Compound & Symmetry & Theory & Static relative permittivity \\
\hline
NaAg3HfS4 & P-43m & DFT-r2SCAN & 6.8 \\